Relaxed structures from a DFT study of S on C's site in SiC (P63mc); 4H polytype

They can include metastable forms, forms that only their symmetry keeps from distorting, and reference structures, such as a clean host or a free molecule. Many lattices were held, and may come from another functional. Learned potentials proposed many of the starting structures, and made any amorphous part.

A supercell with the defect (79 C, 1 S and 80 Si atoms, charge +1, net moment 1 μB), relaxed in r2SCAN:
160
Lattice="-6.1558 10.6622 0 7.6948 -2.6655 -10.0772 -12.3116 -5.3311 0" pbc="T T T"
Si -0.01 -5.324 -10.073
Si 1.558 -2.652 -10.06
Si 4.607 -2.643 -10.061
Si -6.182 -0.033 -10.076
Si -3.075 -0.013 -10.069
Si 0.025 -0.026 -10.072
Si -7.736 2.656 -10.075
Si 1.578 2.658 -10.071
Si 0.011 5.338 -10.068
Si 3.074 5.329 -10.074
Si -4.835 2.539 -9.988
Si -1.318 2.539 -9.985
Si -3.077 5.798 -9.904
C -6.155 -5.325 -8.191
C -3.078 -5.332 -8.192
C -7.696 -2.666 -8.191
C -4.616 -2.662 -8.193
C -1.54 -2.665 -8.192
C 1.525 -2.653 -8.173
C 4.632 -2.652 -8.174
C -9.236 -0.001 -8.187
C -6.164 -0.005 -8.189
C -3.076 0 -8.19
C 0.003 0.001 -8.185
C 3.077 0 -8.188
C -10.774 2.664 -8.19
C -7.702 2.662 -8.188
C -4.635 2.653 -8.163
C -1.521 2.655 -8.16
C 1.545 2.666 -8.184
C -6.154 5.333 -8.19
C -0.001 5.332 -8.185
C -3.076 5.325 -8.127
Si -4.62 -6.221 -7.568
Si -6.157 -3.551 -7.568
Si -3.077 -3.553 -7.57
Si -0.003 -3.546 -7.554
Si -7.703 -0.895 -7.555
Si -4.62 -0.888 -7.565
Si -1.535 -0.893 -7.556
Si 4.619 -0.884 -7.56
Si -9.242 1.775 -7.556
Si 3.082 1.774 -7.555
Si -7.696 4.441 -7.565
Si 1.54 4.442 -7.552
Si -3.078 7.135 -7.564
Si 0 7.116 -7.551
Si 1.538 -0.887 -7.547
Si -6.184 1.761 -7.534
Si -3.077 1.765 -7.549
Si 0.026 1.763 -7.529
Si -4.625 4.446 -7.545
Si -1.531 4.446 -7.54
C -7.705 -6.219 -5.668
C -9.236 -3.554 -5.662
C -6.158 -3.55 -5.673
C -3.078 -3.552 -5.674
C -10.773 -0.889 -5.659
C -7.697 -0.889 -5.662
C -4.618 -0.876 -5.675
C -1.54 -0.888 -5.663
C 1.536 -0.886 -5.656
C -12.314 1.777 -5.657
C -9.237 1.777 -5.66
C -6.162 1.775 -5.654
C -3.078 1.781 -5.664
C -10.775 4.441 -5.671
C -7.688 4.437 -5.673
C -4.62 4.443 -5.661
C -1.536 4.443 -5.655
C -6.157 7.107 -5.661
C -3.081 7.117 -5.658
C 0.003 1.775 -5.649
Si -6.171 -5.337 -5.08
Si -4.617 -2.647 -5.081
Si -9.221 5.324 -5.082
Si -10.77 -2.664 -5.033
Si -7.7 -2.665 -5.045
Si -1.536 -2.666 -5.046
Si -12.309 0.001 -5.034
Si -9.235 0 -5.037
Si -6.16 0 -5.039
Si -3.076 0.004 -5.042
Si 0 -0.002 -5.031
Si 3.072 0.001 -5.039
Si -10.776 2.664 -5.042
Si -7.698 2.664 -5.038
Si -4.618 2.668 -5.038
Si -1.537 2.668 -5.032
Si -6.154 5.332 -5.04
Si -3.078 5.338 -5.042
Si -4.617 7.998 -5.037
Si -1.544 7.996 -5.041
C -7.698 -2.668 -3.154
C -4.616 -2.646 -3.184
C -6.154 0.001 -3.154
C -3.079 0.003 -3.156
C -7.692 2.666 -3.15
C -4.616 2.667 -3.156
C -12.328 5.323 -3.178
C -9.217 5.322 -3.181
C -6.154 5.328 -3.151
C -3.078 5.331 -3.153
C -7.693 7.994 -3.154
C -9.238 -5.334 -3.149
C -10.773 -2.666 -3.147
C -12.31 0 -3.147
C -9.232 0 -3.148
C -0.004 -0.002 -3.146
C -13.853 2.666 -3.15
C -10.772 2.667 -3.145
C -1.539 2.666 -3.148
C -4.62 7.995 -3.147
Si -10.771 6.221 -2.782
Si -10.778 -4.443 -2.519
Si -7.709 -4.442 -2.531
Si -12.311 -1.778 -2.518
Si -9.236 -1.777 -2.518
Si -6.166 -1.771 -2.531
Si -3.066 -1.769 -2.531
Si -13.851 0.884 -2.523
Si -10.771 0.884 -2.518
Si -7.692 0.886 -2.516
Si -4.616 0.894 -2.522
Si -1.54 0.891 -2.514
Si -12.317 3.543 -2.53
Si -9.228 3.544 -2.53
Si -15.394 3.55 -2.521
Si -6.15 3.552 -2.52
Si -3.076 3.554 -2.52
Si -7.681 6.221 -2.531
Si -4.612 6.219 -2.521
Si -6.154 8.885 -2.517
C -10.787 -4.442 -0.625
C -12.309 -1.774 -0.625
C -9.236 -1.779 -0.624
C -6.199 -1.755 -0.647
C -13.851 0.876 -0.628
C -10.768 0.889 -0.624
C -7.689 0.887 -0.622
C -4.615 0.908 -0.636
C -1.539 0.9 -0.622
C -15.395 3.549 -0.625
C -12.327 3.524 -0.626
C -9.218 3.528 -0.627
C -6.15 3.554 -0.624
C -3.075 3.555 -0.626
C -13.884 6.216 -0.626
C -7.661 6.218 -0.626
C -4.604 6.22 -0.626
S -10.769 6.27 -0.605
C -9.186 8.912 -0.645
C -6.155 8.884 -0.622
Si -13.848 -2.661 -0.002
Si -10.777 -2.664 -0.002
Si -12.308 -0.003 -0.003
Si -9.227 -0.001 0
Si -0.013 0.001 0.001
Si -4.61 2.668 -0.001
Si -3.074 5.323 -0.001

A supercell with the defect (47 C, 1 S and 48 Si atoms, charge +1, net moment 1 μB), relaxed in r2SCAN:
96
Lattice="9.2337 5.3311 0 -9.2337 5.3311 0 0 5.3311 10.0772" pbc="T T T"
Si 1.544 2.669 0.006
Si -6.12 5.32 0.005
Si 3.043 5.32 0.006
Si -3.065 5.351 0.015
Si -0.011 5.351 0.013
Si -4.639 7.974 0.004
Si -1.539 7.993 0.006
Si 1.563 7.977 0.004
Si 4.611 7.999 0.007
Si 5.926 5.198 0.094
Si 0.227 10.534 0.093
Si -1.537 3.093 0.155
C -1.54 2.664 1.944
C 1.537 2.664 1.891
C -6.153 5.329 1.892
C -3.093 5.343 1.901
C 0.013 5.344 1.9
C 3.075 5.328 1.892
C 6.138 5.321 1.918
C -4.625 7.995 1.892
C -1.539 7.997 1.89
C 1.545 7.996 1.892
C 4.618 7.994 1.891
C 0.017 10.653 1.917
Si 0.009 1.778 2.533
Si -4.616 4.445 2.521
Si 1.541 4.446 2.521
Si 4.592 4.427 2.543
Si -1.539 4.469 2.508
Si -6.156 7.101 2.526
Si -3.087 7.109 2.52
Si 0.01 7.11 2.522
Si 3.078 7.1 2.524
Si 6.148 7.109 2.535
Si -1.538 9.767 2.521
Si 1.564 9.76 2.543
C -1.537 4.45 4.411
C 1.549 4.435 4.41
C -6.155 7.103 4.417
C -3.078 7.112 4.411
C 0.002 7.112 4.411
C 3.079 7.103 4.416
C 6.153 7.108 4.42
C -4.619 9.769 4.425
C -1.537 9.786 4.404
C 1.544 9.769 4.425
C 4.61 9.766 4.41
C 0.004 12.439 4.419
Si -3.09 5.326 5.001
Si 0.014 5.326 5.001
Si 3.079 5.33 5.041
Si -7.69 7.994 5.039
Si -4.62 7.993 5.038
Si -1.538 8.015 5.003
Si 1.543 7.994 5.038
Si 4.614 7.994 5.039
Si 7.696 8.003 5.03
Si -3.079 10.666 5.038
Si 0.004 10.667 5.038
Si 3.079 10.661 5.041
C 0.017 5.324 6.901
C -4.619 7.994 6.927
C -1.539 8.018 6.897
C 1.541 7.994 6.926
C 4.614 7.996 6.927
C -6.154 10.66 6.928
C -3.076 10.664 6.924
C -0.001 10.665 6.923
C 3.076 10.66 6.928
C 6.138 10.655 6.9
C -1.539 13.333 6.924
C 1.541 13.328 6.927
Si -1.54 6.223 7.294
Si 1.551 6.223 7.548
Si -3.089 8.893 7.546
Si 0.01 8.894 7.546
Si 6.151 8.877 7.545
Si 4.604 11.554 7.548
Si 0.003 14.208 7.546
Si -6.156 8.885 7.558
Si 3.076 8.885 7.558
Si -4.616 11.552 7.558
Si -1.539 11.556 7.554
Si 1.537 11.553 7.558
C -3.119 8.911 9.435
C 0.042 8.914 9.433
C 6.139 8.859 9.449
C -1.539 11.571 9.444
C 0.014 14.193 9.449
C 1.571 6.22 9.45
S -1.544 6.265 9.475
C -6.151 8.883 9.453
C 3.072 8.883 9.453
C -4.613 11.553 9.451
C 1.533 11.556 9.452
C 4.583 11.551 9.45

A supercell with the defect (47 C, 1 S and 48 Si atoms, charge +1, net moment 1 μB), relaxed in HSE06:
96
Lattice="9.2337 5.3311 0 -9.2337 5.3311 0 0 5.3311 10.0772" pbc="T T T"
Si 1.544 2.672 0.008
Si -6.127 5.32 0.008
Si 3.05 5.321 0.01
Si -3.081 5.364 0.009
Si 0.005 5.363 0.007
Si -4.641 7.982 0.007
Si -1.54 7.994 0.007
Si 1.566 7.983 0.007
Si 4.611 8.002 0.009
Si -1.535 2.991 0.114
Si 5.89 5.176 0.112
Si 0.253 10.519 0.109
C -1.54 2.681 1.926
C 1.538 2.666 1.892
C -6.153 5.332 1.893
C -3.083 5.34 1.895
C 0.004 5.341 1.894
C 3.072 5.332 1.894
C 6.141 5.327 1.925
C -4.625 7.994 1.894
C -1.54 8 1.892
C 1.544 7.996 1.893
C 4.616 7.996 1.892
C 0.014 10.658 1.924
Si 0.008 1.781 2.53
Si -4.616 4.447 2.518
Si 1.541 4.448 2.518
Si 4.591 4.43 2.537
Si -1.539 4.474 2.527
Si -6.154 7.101 2.528
Si -3.087 7.11 2.519
Si 0.009 7.111 2.521
Si 3.076 7.101 2.525
Si 6.148 7.113 2.534
Si -1.537 9.773 2.522
Si 1.564 9.762 2.539
C -1.536 4.448 4.416
C 1.549 4.436 4.408
C -6.155 7.104 4.419
C -3.078 7.111 4.411
C 0.003 7.111 4.412
C 3.08 7.104 4.417
C 6.156 7.11 4.418
C -4.618 9.769 4.424
C -1.536 9.785 4.406
C 1.545 9.769 4.424
C 4.611 9.767 4.408
C 0.003 12.441 4.417
Si -3.093 5.326 5.001
Si 0.018 5.327 5.002
Si 3.08 5.33 5.038
Si -7.69 7.995 5.037
Si -4.619 7.995 5.037
Si -1.538 8.015 5.001
Si 1.544 7.995 5.037
Si 4.614 7.995 5.037
Si 7.696 7.999 5.033
Si -3.08 10.666 5.036
Si 0.005 10.666 5.035
Si 3.079 10.661 5.039
C 0.018 5.324 6.901
C -4.616 7.997 6.929
C -1.539 8.02 6.9
C 1.539 7.996 6.928
C 4.614 7.998 6.926
C -6.155 10.661 6.927
C -3.077 10.667 6.925
C -0.001 10.667 6.924
C 3.077 10.662 6.928
C 6.138 10.655 6.9
C -1.538 13.332 6.925
C 1.542 13.33 6.926
Si -1.54 6.224 7.287
Si 1.551 6.225 7.549
Si -3.087 8.897 7.547
Si 0.009 8.897 7.546
Si 6.151 8.876 7.546
Si 4.605 11.556 7.55
Si 0.003 14.208 7.547
Si -6.155 8.887 7.557
Si 3.076 8.887 7.558
Si -4.618 11.554 7.556
Si -1.539 11.556 7.556
Si 1.539 11.555 7.556
C 1.572 6.227 9.449
C -3.102 8.917 9.446
C 0.027 8.919 9.444
C 6.142 8.852 9.445
C 4.582 11.559 9.449
C 0.012 14.189 9.448
S -1.548 6.232 9.474
C -6.149 8.885 9.451
C 3.07 8.885 9.451
C -4.62 11.555 9.451
C -1.539 11.564 9.451
C 1.538 11.558 9.451

A supercell with the defect (47 C, 1 S and 48 Si atoms, charge +1, net moment 1 μB), relaxed in PBEsol:
96
Lattice="9.2337 5.3311 0 -9.2337 5.3311 0 0 5.3311 10.0772" pbc="T T T"
Si 1.544 2.673 0.009
Si -6.128 5.319 0.008
Si 3.05 5.321 0.01
Si -3.082 5.364 0.009
Si 0.005 5.363 0.007
Si -4.641 7.982 0.007
Si -1.541 7.993 0.008
Si 1.565 7.984 0.007
Si 4.61 8.003 0.009
Si -1.535 2.985 0.112
Si 5.888 5.174 0.113
Si 0.256 10.517 0.11
C -1.54 2.68 1.928
C 1.538 2.666 1.892
C -6.153 5.332 1.893
C -3.083 5.339 1.894
C 0.003 5.34 1.893
C 3.072 5.332 1.894
C 6.142 5.328 1.928
C -4.625 7.995 1.894
C -1.54 8 1.892
C 1.543 7.996 1.893
C 4.616 7.996 1.892
C 0.012 10.659 1.927
Si 0.008 1.782 2.531
Si -4.616 4.447 2.518
Si 1.541 4.448 2.517
Si 4.591 4.431 2.538
Si -1.54 4.474 2.53
Si -6.154 7.102 2.528
Si -3.086 7.11 2.518
Si 0.008 7.111 2.521
Si 3.076 7.101 2.525
Si 6.148 7.114 2.534
Si -1.537 9.773 2.523
Si 1.563 9.762 2.539
C -1.536 4.448 4.417
C 1.55 4.435 4.407
C -6.154 7.104 4.418
C -3.077 7.111 4.411
C 0.003 7.111 4.412
C 3.081 7.104 4.417
C 6.156 7.11 4.418
C -4.617 9.769 4.424
C -1.536 9.786 4.407
C 1.545 9.769 4.424
C 4.611 9.766 4.407
C 0.004 12.441 4.417
Si -3.092 5.327 5.002
Si 0.018 5.327 5.003
Si 3.081 5.331 5.038
Si -7.69 7.995 5.038
Si -4.619 7.995 5.037
Si -1.538 8.015 5.001
Si 1.544 7.995 5.037
Si 4.615 7.995 5.038
Si 7.697 7.998 5.034
Si -3.079 10.666 5.036
Si 0.005 10.667 5.035
Si 3.079 10.662 5.039
C 0.02 5.323 6.902
C -4.617 7.997 6.928
C -1.539 8.022 6.9
C 1.539 7.997 6.928
C 4.613 7.998 6.926
C -6.155 10.661 6.926
C -3.077 10.667 6.925
C -0.001 10.667 6.923
C 3.077 10.661 6.927
C 6.135 10.654 6.901
C -1.539 13.331 6.925
C 1.542 13.329 6.926
Si -1.54 6.224 7.285
Si 1.551 6.225 7.549
Si -3.088 8.897 7.547
Si 0.009 8.898 7.546
Si 6.151 8.876 7.546
Si 4.604 11.556 7.55
Si 0.003 14.208 7.547
Si -6.156 8.887 7.557
Si 3.076 8.887 7.558
Si -4.619 11.554 7.556
Si -1.539 11.555 7.556
Si 1.538 11.555 7.556
C 1.573 6.23 9.447
C -6.15 8.885 9.45
C -3.104 8.917 9.446
C 0.028 8.919 9.443
C 6.143 8.85 9.444
C 1.538 11.558 9.45
C 4.581 11.561 9.448
C 0.011 14.187 9.446
S -1.548 6.23 9.475
C 3.07 8.886 9.451
C -4.62 11.555 9.45
C -1.539 11.562 9.451

A supercell with the defect (47 C, 1 S and 48 Si atoms, charge +1, net moment 1 μB), relaxed in RPBE:
96
Lattice="9.2337 5.3311 0 -9.2337 5.3311 0 0 5.3311 10.0772" pbc="T T T"
Si 1.545 2.672 0.008
Si -6.128 5.319 0.008
Si 3.051 5.321 0.01
Si -3.081 5.363 0.009
Si 0.004 5.362 0.007
Si -4.64 7.983 0.007
Si -1.54 7.993 0.008
Si 1.565 7.984 0.007
Si 4.61 8.003 0.009
Si -1.536 2.989 0.113
Si 5.886 5.174 0.113
Si 0.259 10.516 0.111
C -1.54 2.679 1.929
C 1.538 2.666 1.892
C -6.153 5.332 1.893
C -3.083 5.339 1.895
C 0.004 5.34 1.894
C 3.072 5.332 1.894
C 6.143 5.328 1.928
C -4.624 7.994 1.894
C -1.54 8 1.892
C 1.543 7.995 1.894
C 4.616 7.996 1.892
C 0.012 10.659 1.927
Si 0.008 1.781 2.531
Si -4.616 4.447 2.518
Si 1.541 4.448 2.518
Si 4.591 4.431 2.537
Si -1.539 4.473 2.528
Si -6.154 7.102 2.528
Si -3.086 7.11 2.519
Si 0.008 7.111 2.522
Si 3.076 7.101 2.526
Si 6.148 7.114 2.535
Si -1.537 9.773 2.523
Si 1.563 9.762 2.538
C -1.536 4.448 4.416
C 1.549 4.436 4.408
C -6.155 7.104 4.418
C -3.078 7.111 4.411
C 0.003 7.111 4.412
C 3.08 7.104 4.417
C 6.156 7.11 4.419
C -4.618 9.769 4.423
C -1.536 9.786 4.407
C 1.545 9.77 4.423
C 4.611 9.767 4.407
C 0.003 12.441 4.417
Si -3.092 5.327 5.002
Si 0.018 5.327 5.003
Si 3.08 5.331 5.038
Si -7.69 7.995 5.038
Si -4.619 7.996 5.037
Si -1.538 8.015 5.002
Si 1.544 7.995 5.036
Si 4.614 7.995 5.038
Si 7.697 7.999 5.033
Si -3.08 10.666 5.036
Si 0.005 10.667 5.035
Si 3.079 10.662 5.039
C 0.02 5.323 6.902
C -4.617 7.997 6.928
C -1.539 8.022 6.901
C 1.539 7.997 6.927
C 4.613 7.998 6.926
C -6.155 10.662 6.926
C -3.077 10.667 6.925
C 0 10.667 6.923
C 3.077 10.662 6.927
C 6.135 10.654 6.901
C -1.539 13.331 6.924
C 1.542 13.329 6.926
Si -1.54 6.224 7.287
Si 1.551 6.226 7.549
Si -3.088 8.897 7.547
Si 0.009 8.897 7.545
Si 6.151 8.876 7.545
Si 4.604 11.557 7.549
Si 0.003 14.207 7.547
Si -6.156 8.887 7.557
Si 3.076 8.887 7.558
Si -4.619 11.554 7.556
Si -1.539 11.556 7.556
Si 1.538 11.555 7.556
C 1.573 6.23 9.447
C -6.149 8.885 9.449
C -3.105 8.916 9.444
C 0.029 8.918 9.442
C 6.144 8.85 9.443
C 4.581 11.562 9.447
C 0.01 14.187 9.445
S -1.547 6.23 9.476
C 3.07 8.885 9.45
C -4.62 11.555 9.451
C -1.539 11.562 9.45
C 1.538 11.558 9.45
